Relaxed structures from a DFT study of Sn on In's site near the interface of amorphous HfO2 on amorphous In3GaZn2O8

They can include metastable forms and reference structures, such as a clean host or a free molecule. Learned potentials proposed many of the starting structures, and made any amorphous part.

A periodic cell (Ga10Hf40In29O160SnZn20, net moment 1 μB), relaxed in r2SCAN:
260
Lattice="11 0 0 0 11 0 0 0 26.6804" pbc="T T T"
O 4.325 5.702 0.316
In 1.737 9.213 0.276
O 5.034 10.985 0.539
Ga 0.822 4.055 0.746
O 3.482 8.217 0.727
Sn 9.67 1.778 0.934
O 10.504 5.362 0.888
Zn 5.054 1.857 1.09
O 0.41 7.734 1.121
O 6.975 5.255 1.422
Zn 6.895 7.344 1.42
O 7.467 9.666 1.459
O 8.844 7.304 1.552
O 0.52 2.495 1.801
In 9.643 9.333 1.8
O 0.73 10.144 1.925
O 1.905 4.951 2.04
In 4.852 9.467 1.973
In 1.876 0.894 2.075
In 3.664 6.442 2.11
Zn 7.236 0.376 2.334
In 8.868 5.239 2.303
O 9.302 0.412 2.412
O 3.55 2.132 2.42
Ga 0.734 6.412 2.407
O 6.395 2.216 2.541
Zn 5.941 4.077 2.512
O 9.136 3.135 2.624
O 5.39 7.564 2.752
O 3.147 10.361 2.989
O 2.128 7.27 3.295
Zn 3.039 3.737 3.382
O 4.585 4.981 3.487
O 5.812 10.638 3.553
O 10.508 5.834 3.658
Zn 4.312 0.843 3.812
In 1.578 9.177 3.778
Zn 7.785 2.404 3.948
O 10.272 9.049 3.887
In 10.984 3.427 3.974
O 0.721 1.307 4.2
O 7.877 5.571 4.195
In 10.014 0.1 4.526
In 5.762 6.549 4.671
In 9.249 7.333 4.695
O 8.057 0.648 4.894
O 1.858 3.826 4.895
O 7.284 8.037 4.904
O 3.557 1.379 5.446
In 6.669 9.899 5.35
O 7.043 3.052 5.638
O 9.757 3.618 5.618
Ga 8.062 4.623 5.83
O 3.876 6.874 5.752
O 1.89 9.129 5.835
In 1.584 1.387 6.189
In 2.623 5.238 6.261
O 6.309 5.443 6.349
O 4.766 9.698 6.37
O 10.769 0.102 6.513
O 9.897 7.998 6.55
Ga 3.422 8.42 6.631
Ga 4.269 0.423 6.867
In 7.657 1.421 6.926
Zn 5.49 3.548 6.867
Zn 0.337 9.211 6.985
O 7.515 10.354 7.206
O 5.595 1.549 7.417
O 8.821 5.367 7.383
O 0.991 5.574 7.447
O 3.812 4.167 7.528
In 10.541 4.018 7.67
O 2.723 0.384 7.832
O 0.863 2.349 7.93
Ga 9.129 7.108 7.923
O 9.08 2.326 8.083
Zn 6.447 6.027 8.147
O 2.989 8.091 8.442
In 10.356 0.599 8.561
O 7.528 7.586 8.735
O 6.367 4.043 8.785
O 0.545 9.758 8.88
Zn 1.389 6.694 8.993
In 7.052 9.714 9.111
O 10.38 7.034 9.275
Zn 5.431 1.314 9.425
Zn 2.112 2.069 9.388
In 2.66 9.967 9.453
In 4.362 4.44 9.572
O 4.935 10.392 9.594
O 7.295 1.147 9.728
O 9.096 10.035 9.733
In 8.026 3.326 9.773
O 10.025 4.261 9.796
O 5.334 6.389 9.754
O 4.005 2.439 9.907
O 2.677 5.639 10.18
Ga 10.528 8.792 10.274
O 10.453 1.24 10.514
In 3.74 7.374 10.638
O 2.299 0.533 10.739
O 1.289 7.895 10.744
Ga 9.778 5.924 10.786
In 6.984 7.073 11.038
O 6.603 9.101 11.145
O 1.654 3.023 11.184
O 7.984 5.269 11.172
In 8.578 0.562 11.27
O 9.147 7.675 11.335
In 10.616 3.065 11.627
O 3.484 9.166 11.575
Ga 5.112 10.135 11.579
O 8.502 2.695 11.786
Zn 0.765 0.389 11.858
In 3.56 1.953 11.957
O 4.05 4.093 12.085
In 2.046 4.863 12.076
O 10.829 9.69 12.069
O 5.422 0.899 12.236
O 10.866 5.261 12.171
O 5.249 6.826 12.458
In 1.37 8.341 12.794
Zn 8.087 4.246 12.914
O 8.064 10.681 13.042
In 9.128 8.79 13.115
O 10.798 1.498 13.158
Ga 4.984 5.163 13.215
O 2.263 6.487 13.439
O 2.595 0.993 13.57
O 5.182 9.857 13.66
O 6.406 4.165 13.763
O 1.212 3.901 13.933
O 10.684 7.564 13.925
Zn 5.809 8.029 13.948
O 7.669 7.661 14.008
Hf 6.354 0.417 14.205
O 9.26 4.637 14.399
Hf 0.071 5.647 14.38
Zn 3.37 10.374 14.355
Zn 9.772 0.715 14.694
Hf 1.171 2.043 14.685
O 2.248 8.778 14.708
O 4.329 5.321 14.972
O 5.212 1.951 15.064
O 8.066 0.435 15.399
Hf 3.112 6.966 15.381
O 0.467 10.938 15.386
Zn 8.303 6.725 15.522
O 10.421 2.421 15.681
Hf 5.828 3.92 15.729
O 4.881 7.981 15.667
O 1.52 5.836 15.948
O 2.461 2.403 16.219
O 5.828 10.772 16.162
O 10.025 5.989 16.257
O 3.1 10.753 16.307
O 7.498 2.825 16.351
Hf 9.268 3.9 16.398
O 6.964 5.466 16.359
Hf 1.358 9.748 16.666
Hf 4.337 1.244 16.823
O 7.643 7.961 17.024
Hf 5.805 8.943 17.182
Hf 7.786 0.943 17.316
O 4.68 3.425 17.32
O 2.502 7.837 17.322
O 10.8 8.31 17.387
O 0.111 4.11 17.609
Hf 0.627 6.439 17.689
O 9.478 10.698 17.66
Hf 1.992 3.33 17.904
O 8.62 4.656 18.201
O 5.931 1.289 18.299
O 9.217 2.075 18.279
Hf 7.075 6.028 18.327
Hf 9.029 8.824 18.324
O 5.302 7.393 18.415
O 4.492 9.899 18.531
O 7.22 10.043 18.516
O 1.282 10.677 18.485
O 3.353 1.91 18.67
O 2.177 5.169 18.753
O 0.88 2.141 19.131
Hf 10.471 0.565 19.24
O 5.978 4.83 19.344
Hf 3.588 8.15 19.34
Hf 5.228 3.015 19.415
Hf 10.029 3.675 19.429
O 10.668 5.868 19.52
O 8.339 7.197 19.478
O 1.466 7.714 19.748
O 9.999 9.487 20.006
Hf 5.901 10.711 20.03
Hf 2.49 0.678 20.075
O 6.812 2.429 20.485
Hf 1.517 5.774 20.649
O 4.502 1.035 20.723
O 9.809 1.942 20.721
O 8.693 4.511 20.72
O 3.616 6.594 20.656
O 2.716 9.707 20.727
O 5.1 9.055 20.924
O 0.63 0.185 21.019
O 4.277 3.687 21.125
O 0.462 3.99 21.062
Hf 9.287 6.354 21.128
Hf 0.703 9.075 21.188
O 7.333 10.672 21.395
O 2.287 1.92 21.723
O 0.093 6.983 21.895
Hf 7.484 3.467 21.968
Hf 0.301 2.149 22.088
O 8.021 7.617 22.091
Hf 4.398 5.489 22.19
O 6.41 5.187 22.381
O 2.263 5.625 22.537
Hf 4.139 2.141 22.635
Hf 3.916 9.132 22.582
Hf 8.198 9.527 22.665
O 1.966 8.563 22.823
O 10.215 9.399 22.816
O 4.21 0.03 23.132
O 8.86 5.368 23.064
O 6.188 2.336 23.235
O 8.904 2.596 23.255
O 4.804 7.356 23.268
O 4.041 4.045 23.607
O 0.599 0.651 23.763
O 0.424 3.229 23.842
Hf 7.251 6.575 23.793
Hf 1.352 6.862 23.814
O 7.253 8.645 24.266
O 8.608 10.906 24.28
Hf 9.705 4.214 24.517
O 3.201 1.839 24.566
Hf 7.525 1.716 24.653
Hf 10.505 10.218 24.696
O 10.941 5.886 24.895
O 3.767 9.19 24.864
O 6.15 0.211 24.989
O 5.755 5.784 25.001
O 2.805 6.297 25.044
O 0.587 8.483 25.244
Hf 4.122 0.114 25.273
Hf 1.179 1.867 25.285
O 7.993 3.545 25.415
O 8.414 6.264 25.467
Hf 3.84 4.288 25.572
Hf 4.485 7.363 25.587
Hf 7.288 9.856 26.073
O 10.509 3.08 26.207
O 2.118 3.528 26.245
O 9.295 9.126 26.206
O 10.796 0.561 26.259
O 5.262 3.109 26.337
Zn 6.707 4.646 26.311
Hf 10.037 7.09 26.335
O 2.355 0.277 26.48
O 6.054 8.275 26.565
O 8.002 1.063 26.666

A periodic cell (Ga10Hf40In29O160SnZn20, charge +1), relaxed in r2SCAN:
260
Lattice="11 0 0 0 11 0 0 0 26.6804" pbc="T T T"
O 8.013 1.1 0.006
O 4.338 5.738 0.33
In 1.736 9.226 0.267
O 5.035 0.025 0.553
Ga 0.827 4.085 0.749
O 3.478 8.245 0.736
Sn 9.681 1.807 0.948
O 10.511 5.393 0.91
Zn 5.066 1.89 1.106
O 0.396 7.776 1.139
O 6.994 5.28 1.424
Zn 6.891 7.356 1.422
O 7.464 9.706 1.469
O 8.837 7.333 1.571
O 0.541 2.527 1.835
In 9.628 9.365 1.793
O 0.715 10.19 1.91
In 1.909 0.917 2
O 1.914 4.996 2.021
In 4.865 9.492 1.963
In 3.656 6.482 2.116
Zn 7.222 0.424 2.32
In 8.875 5.263 2.321
O 9.296 0.446 2.421
O 3.561 2.15 2.437
Ga 0.726 6.434 2.409
O 6.425 2.267 2.539
Zn 5.938 4.114 2.494
O 9.156 3.161 2.638
O 5.388 7.593 2.756
O 3.139 10.386 2.954
Zn 3.046 3.775 3.35
O 2.111 7.308 3.294
O 4.594 5.012 3.478
O 5.793 10.685 3.545
O 10.495 5.887 3.664
In 1.543 9.22 3.711
Zn 4.258 0.836 3.848
O 10.244 9.085 3.878
Zn 7.783 2.448 3.969
In 0.003 3.397 3.985
O 0.7 1.296 4.238
O 7.873 5.589 4.211
In 9.975 0.122 4.523
In 5.758 6.577 4.672
In 9.235 7.356 4.683
O 1.851 3.928 4.82
O 8.029 0.68 4.896
O 7.282 8.078 4.867
In 6.645 9.927 5.33
O 3.507 1.352 5.487
O 9.745 3.604 5.591
O 7.03 3.084 5.662
O 3.835 6.914 5.672
Ga 8.057 4.645 5.85
O 1.846 9.282 5.754
In 1.549 1.193 6.228
In 2.608 5.274 6.24
O 4.745 9.711 6.328
O 6.313 5.506 6.366
O 10.684 0.052 6.511
O 9.899 7.952 6.547
Ga 3.357 8.47 6.532
Ga 4.258 0.413 6.91
In 7.63 1.431 6.943
Zn 5.487 3.579 6.889
Zn 0.329 9.175 6.987
O 7.481 10.359 7.192
O 5.571 1.569 7.413
O 8.845 5.326 7.398
O 3.82 4.241 7.515
O 0.992 5.54 7.458
In 10.565 3.978 7.658
O 2.722 0.304 7.888
O 0.854 2.276 7.915
Ga 9.145 7.06 7.934
O 9.077 2.33 8.067
Zn 6.348 6.069 8.178
O 2.833 8.095 8.261
In 10.313 0.582 8.562
O 7.533 7.558 8.733
O 6.336 4.087 8.796
O 0.494 9.767 8.858
Zn 1.46 6.724 8.973
In 7.029 9.681 9.091
O 10.41 7.024 9.28
Zn 5.42 1.314 9.431
Zn 2.126 1.951 9.359
In 2.634 9.802 9.52
In 4.312 4.465 9.576
O 4.976 10.38 9.579
O 7.291 1.2 9.698
O 9.053 10.032 9.724
In 8.011 3.353 9.757
O 10.033 4.245 9.787
O 5.268 6.435 9.826
O 3.986 2.443 9.884
O 2.64 5.654 10.231
Ga 10.509 8.8 10.257
O 10.43 1.209 10.515
O 2.309 0.462 10.733
O 1.336 8.027 10.706
Ga 9.794 5.909 10.777
In 7.004 7.068 11.008
In 3.749 7.204 11.105
O 1.651 2.969 11.187
O 7.998 5.261 11.165
O 6.652 9.102 11.167
In 8.531 0.562 11.255
O 9.163 7.663 11.329
In 10.602 3.038 11.589
O 3.547 9.167 11.59
Ga 5.154 10.134 11.562
Zn 0.763 0.39 11.847
O 8.492 2.693 11.77
In 3.559 1.924 11.932
O 4.059 4.087 12.079
In 2.027 4.798 12.109
O 10.8 9.699 12.074
O 5.435 0.896 12.225
O 10.864 5.242 12.175
O 5.388 6.777 12.54
In 1.342 8.357 12.789
Zn 8.049 4.217 12.903
In 9.127 8.799 13.102
O 8.074 10.707 13.053
O 10.816 1.513 13.154
O 2.584 6.603 13.189
Ga 4.983 5.114 13.259
O 2.607 1.002 13.572
O 5.208 9.864 13.681
O 6.396 4.108 13.8
O 10.71 7.512 13.875
O 1.228 3.938 13.96
Zn 5.866 8.055 13.992
O 7.719 7.703 14.072
Hf 6.36 0.432 14.22
Zn 3.379 10.375 14.339
O 9.195 4.606 14.415
Hf 10.973 5.599 14.379
Zn 9.773 0.726 14.676
Hf 1.179 2.041 14.69
O 2.237 8.781 14.683
O 4.312 5.308 14.996
O 5.197 1.942 15.096
Hf 3.138 7.001 15.349
O 8.075 0.457 15.407
O 0.476 10.954 15.389
Zn 8.284 6.725 15.572
O 10.428 2.438 15.668
O 4.895 7.988 15.683
Hf 5.811 3.912 15.77
O 1.488 5.925 15.839
O 2.457 2.384 16.233
O 5.854 10.777 16.188
O 9.999 5.968 16.261
O 3.113 10.729 16.298
O 7.476 2.824 16.39
Hf 9.251 3.876 16.429
O 6.938 5.47 16.388
Hf 1.36 9.754 16.674
Hf 4.335 1.219 16.847
O 7.644 7.963 17.055
Hf 5.815 8.952 17.208
Hf 7.786 0.937 17.327
O 2.506 7.839 17.303
O 4.647 3.427 17.351
O 10.801 8.305 17.385
O 0.138 4.128 17.598
Hf 0.643 6.433 17.653
O 9.481 10.702 17.673
Hf 2.02 3.331 17.913
O 8.626 4.668 18.22
O 5.934 1.291 18.32
O 9.241 2.097 18.256
Hf 9.042 8.826 18.342
Hf 7.071 6.035 18.353
O 5.304 7.404 18.437
O 4.494 9.918 18.541
O 7.227 10.047 18.539
O 1.287 10.687 18.489
O 3.357 1.897 18.685
O 2.184 5.196 18.73
O 0.891 2.158 19.14
Hf 10.481 0.582 19.239
Hf 5.228 3.014 19.434
Hf 10.049 3.696 19.431
O 5.981 4.828 19.365
Hf 3.596 8.166 19.356
O 10.682 5.89 19.514
O 8.339 7.207 19.498
O 1.485 7.741 19.759
O 10.009 9.495 20.018
Hf 5.908 10.728 20.047
Hf 2.493 0.69 20.098
O 6.82 2.432 20.498
Hf 1.529 5.797 20.64
O 4.508 1.054 20.742
O 9.814 1.963 20.715
O 8.714 4.524 20.736
O 3.624 6.6 20.659
O 2.721 9.727 20.749
O 5.098 9.068 20.932
O 0.628 0.205 21.027
O 4.279 3.699 21.14
O 0.477 4.009 21.064
Hf 9.299 6.371 21.133
Hf 0.709 9.091 21.199
O 7.335 10.69 21.414
O 2.289 1.935 21.742
O 0.103 7.002 21.898
Hf 7.489 3.483 21.969
Hf 0.301 2.171 22.088
O 8.031 7.635 22.105
Hf 4.402 5.504 22.199
O 6.416 5.206 22.389
O 2.267 5.643 22.539
Hf 4.144 2.161 22.649
Hf 3.918 9.154 22.594
Hf 8.2 9.543 22.679
O 1.97 8.582 22.84
O 10.218 9.418 22.833
O 4.226 0.05 23.148
O 8.869 5.393 23.078
O 6.196 2.36 23.25
O 8.911 2.617 23.261
O 4.801 7.378 23.281
O 4.046 4.065 23.625
O 0.601 0.672 23.77
Hf 7.257 6.593 23.797
Hf 1.357 6.875 23.815
O 0.426 3.251 23.853
O 7.252 8.663 24.282
O 8.61 10.925 24.298
Hf 9.708 4.241 24.524
O 3.201 1.854 24.578
Hf 7.534 1.742 24.66
Hf 10.508 10.244 24.702
O 10.947 5.907 24.913
O 3.761 9.217 24.883
O 6.158 0.239 25.008
O 5.76 5.81 25.01
O 2.808 6.318 25.057
Hf 4.131 0.139 25.282
Hf 1.181 1.9 25.28
O 0.585 8.505 25.253
O 8.005 3.567 25.426
O 8.416 6.288 25.481
Hf 3.845 4.322 25.587
Hf 4.489 7.388 25.59
Hf 7.292 9.879 26.078
O 10.519 3.115 26.235
O 9.299 9.154 26.223
O 10.804 0.599 26.271
O 2.13 3.541 26.262
Zn 6.718 4.673 26.311
Hf 10.038 7.113 26.346
O 5.266 3.147 26.361
O 2.36 0.3 26.5
O 6.045 8.312 26.588

A periodic cell (Ga10Hf40In29O160SnZn20, charge +1), relaxed in HSE06:
260
Lattice="11 0 0 0 11 0 0 0 26.6804" pbc="T T T"
O 4.336 5.772 0.323
In 1.731 9.207 0.262
O 4.995 0.046 0.571
O 3.486 8.268 0.723
Ga 0.824 4.072 0.752
Sn 9.703 1.795 0.948
O 10.513 5.388 0.91
Zn 5.067 1.902 1.129
O 0.403 7.768 1.126
O 7.025 5.289 1.419
Zn 6.894 7.361 1.416
O 7.475 9.719 1.451
O 8.845 7.345 1.554
O 0.564 2.492 1.821
In 9.629 9.371 1.786
In 1.94 0.895 1.929
O 0.718 10.183 1.898
O 1.916 5.008 1.996
In 4.855 9.506 1.962
In 3.663 6.505 2.105
Zn 7.222 0.422 2.326
In 8.893 5.268 2.327
O 9.303 0.449 2.417
Ga 0.729 6.435 2.402
O 3.551 2.14 2.453
O 6.453 2.284 2.534
Zn 5.958 4.132 2.483
O 9.199 3.168 2.644
O 5.383 7.613 2.75
O 3.123 10.381 2.941
Zn 3.043 3.798 3.313
O 2.116 7.327 3.257
O 4.601 5.031 3.448
O 5.777 10.687 3.548
O 10.482 5.944 3.65
In 1.532 9.221 3.694
Zn 4.217 0.82 3.866
O 10.231 9.097 3.868
Zn 7.804 2.45 3.969
In 0.012 3.355 4.006
O 7.88 5.591 4.208
O 0.662 1.296 4.292
In 9.962 0.111 4.53
In 5.745 6.578 4.668
In 9.219 7.37 4.669
O 1.844 3.98 4.774
O 8.024 0.667 4.889
O 7.267 8.078 4.855
In 6.624 9.918 5.323
O 3.468 1.305 5.515
O 9.754 3.622 5.589
O 7.047 3.079 5.664
O 3.815 6.899 5.667
O 1.826 9.273 5.732
Ga 8.061 4.645 5.843
In 2.595 5.256 6.24
In 1.527 1.11 6.257
O 6.315 5.507 6.345
O 4.729 9.694 6.315
O 10.656 0.01 6.521
O 9.89 7.906 6.538
Ga 3.335 8.46 6.516
Ga 4.25 0.386 6.93
In 7.618 1.418 6.931
Zn 5.498 3.573 6.89
Zn 0.31 9.143 6.983
O 7.445 10.356 7.181
O 5.565 1.557 7.395
O 8.834 5.291 7.408
O 3.833 4.259 7.503
O 0.995 5.487 7.472
In 10.558 3.942 7.654
O 2.719 0.255 7.907
O 0.843 2.234 7.91
Ga 9.147 7.02 7.93
O 9.075 2.291 8.046
Zn 6.347 6.043 8.171
O 2.793 8.09 8.236
In 10.29 0.556 8.566
O 7.533 7.535 8.717
O 6.334 4.073 8.799
O 0.462 9.745 8.86
Zn 1.459 6.695 8.978
In 7.032 9.642 9.074
O 10.402 6.998 9.28
Zn 5.428 1.312 9.421
Zn 2.119 1.916 9.362
In 2.596 9.759 9.531
In 4.303 4.45 9.558
O 5.028 10.378 9.551
O 7.297 1.247 9.715
In 8.014 3.341 9.747
O 9.027 10.027 9.724
O 10.019 4.216 9.776
O 5.26 6.405 9.827
O 3.982 2.437 9.879
O 2.65 5.64 10.242
Ga 10.489 8.78 10.257
O 10.416 1.182 10.513
O 2.306 0.429 10.735
O 1.316 8.023 10.707
Ga 9.787 5.883 10.772
In 6.993 7.035 10.986
In 3.764 7.162 11.136
O 6.644 9.054 11.148
In 8.515 0.566 11.248
O 1.642 2.947 11.178
O 7.997 5.249 11.158
O 9.154 7.643 11.316
O 3.574 9.133 11.515
Ga 5.163 10.113 11.523
In 10.603 3.011 11.576
Zn 0.748 0.365 11.843
O 8.51 2.689 11.766
In 3.556 1.9 11.917
O 4.041 4.055 12.094
In 2.025 4.766 12.101
O 10.787 9.67 12.078
O 5.42 0.866 12.207
O 10.864 5.21 12.157
O 5.399 6.737 12.542
In 1.305 8.305 12.783
Zn 8.038 4.193 12.901
O 8.052 10.687 13.022
In 9.107 8.78 13.075
O 10.827 1.501 13.155
O 2.593 6.583 13.157
Ga 4.967 5.083 13.266
O 2.62 1 13.563
O 5.2 9.848 13.669
O 6.385 4.084 13.799
O 1.231 3.923 13.945
O 10.686 7.472 13.85
Zn 5.864 8.04 13.979
O 7.723 7.735 14.1
Hf 6.359 0.406 14.205
Zn 3.371 10.359 14.33
O 9.187 4.588 14.414
Hf 10.963 5.564 14.363
O 2.228 8.761 14.645
Zn 9.79 0.73 14.699
Hf 1.192 2.024 14.68
O 4.314 5.297 15.002
O 5.211 1.919 15.097
Hf 3.129 6.994 15.34
O 8.075 0.452 15.388
O 0.495 10.952 15.4
Zn 8.285 6.717 15.574
O 10.446 2.444 15.661
O 4.888 7.974 15.677
Hf 5.819 3.896 15.769
O 1.481 5.907 15.81
O 2.463 2.369 16.233
O 10.005 5.948 16.247
O 5.869 10.764 16.189
O 3.123 10.709 16.294
O 7.481 2.808 16.393
Hf 9.253 3.862 16.432
O 6.949 5.448 16.39
Hf 1.372 9.741 16.682
Hf 4.341 1.209 16.843
O 7.641 7.939 17.073
Hf 5.812 8.934 17.201
Hf 7.782 0.919 17.313
O 4.662 3.393 17.344
O 2.474 7.824 17.261
O 10.793 8.291 17.39
O 0.139 4.118 17.599
Hf 0.642 6.416 17.625
O 9.469 10.691 17.679
Hf 2.017 3.317 17.907
O 9.249 2.086 18.246
O 8.639 4.664 18.218
O 5.939 1.271 18.326
Hf 9.041 8.815 18.35
Hf 7.08 6.022 18.352
O 5.309 7.393 18.438
O 4.5 9.898 18.536
O 7.221 10.029 18.532
O 1.286 10.681 18.488
O 3.361 1.895 18.685
O 2.18 5.184 18.713
O 0.897 2.148 19.138
Hf 10.483 0.577 19.233
O 5.986 4.807 19.342
Hf 5.236 2.997 19.437
Hf 10.053 3.688 19.428
Hf 3.634 8.158 19.402
O 10.697 5.893 19.51
O 8.345 7.195 19.504
O 1.525 7.743 19.775
O 10.019 9.492 20.015
Hf 5.898 10.71 20.031
Hf 2.49 0.693 20.097
O 6.821 2.426 20.508
Hf 1.539 5.795 20.627
O 4.507 1.039 20.738
O 9.825 1.959 20.707
O 8.718 4.515 20.731
O 3.638 6.559 20.655
O 2.721 9.739 20.765
O 5.072 9.038 20.917
O 0.63 0.207 21.019
O 0.48 4.006 21.052
Hf 9.313 6.357 21.126
O 4.306 3.687 21.156
Hf 0.718 9.091 21.195
O 7.315 10.644 21.405
O 2.297 1.931 21.742
O 0.116 6.999 21.891
Hf 7.49 3.484 21.973
Hf 0.309 2.172 22.078
O 8.055 7.621 22.109
Hf 4.401 5.493 22.218
O 6.42 5.207 22.394
O 2.268 5.637 22.532
Hf 3.915 9.159 22.606
Hf 4.155 2.152 22.651
Hf 8.211 9.529 22.672
O 1.974 8.578 22.84
O 10.227 9.416 22.829
O 8.873 5.376 23.067
O 4.25 0.05 23.154
O 6.205 2.354 23.258
O 8.908 2.616 23.263
O 4.796 7.381 23.275
O 4.048 4.052 23.638
O 0.598 0.675 23.761
O 0.416 3.246 23.849
Hf 7.271 6.583 23.791
Hf 1.36 6.87 23.804
O 7.271 8.651 24.274
O 8.614 10.909 24.291
Hf 9.704 4.245 24.53
O 3.201 1.835 24.579
Hf 7.551 1.735 24.658
Hf 10.52 10.242 24.695
O 10.956 5.907 24.91
O 3.772 9.221 24.868
O 6.17 0.24 25.037
O 5.766 5.822 25.008
O 2.82 6.321 25.044
O 0.595 8.507 25.248
Hf 4.139 0.137 25.288
Hf 1.18 1.905 25.264
O 8 3.563 25.416
O 8.438 6.264 25.464
Hf 3.834 4.347 25.594
Hf 4.499 7.399 25.583
Hf 7.32 9.87 26.064
O 10.516 3.112 26.242
O 9.32 9.152 26.216
O 10.812 0.604 26.256
O 2.124 3.541 26.255
Zn 6.718 4.672 26.308
Hf 10.043 7.107 26.349
O 5.239 3.191 26.409
O 2.352 0.276 26.486
O 6.056 8.324 26.575
O 8.049 1.107 26.675
